Calculated properties

B3LYP-D4/C-PCM with no outer waters predicts that the dication [Sc(NH₃)(OH)(H₂O)₄]²⁺ in water (singlet with an octahedral ligand arrangement) has a Sc–N(NH3) distance of 2.271 Å, a d(Sc–OH) of 1.877 Å, a shortest Sc–Ow bond distance of 2.169 Å and a longest Sc–water bond distance of 2.233 Å.